Computed values

Ni2InBi (Pmn21, No. 31)
functional: GGA-PBE
volume: 18 Å³ per atom

Nb3VC2 (P3m1, No. 156)
functional: HSE
calculated band gap: 0.0 eV

ilmenite-type manganese metastannate, 9 GPa
functional: PBE0
largest spin moment on one atom: 4.557 μB

Au (Fm-3m), -1.5% biaxial strain in the (001) plane
functional: r²SCAN
density of states within about 0.2 eV of the Fermi level: 0.269 states/eV per atom
mean Fermi velocity: 14.29 10⁵ m/s
energy relative to the unstrained cell: 1.801 meV/atom
mean in-plane stress, positive in tension: -1.036 GPa